First-principles data

compound & symmetry & method & remark & alloy formation enthalpy from the R3m parent compounds InAl4N2P3 and GaAl4N2P3 [meV/atom] \\
\hline
InGaAl8N4P6 & Cm & HSE06 hybrid DFT & doubtful: it includes the strain energy of another functional's geometry & -4.761 \\